Calculated properties

According to PBEsol, the (10-11) surface of α-Ga2O3 in R-3c (6.2 Å film) has a VBM depth below vacuum of 7.89 eV.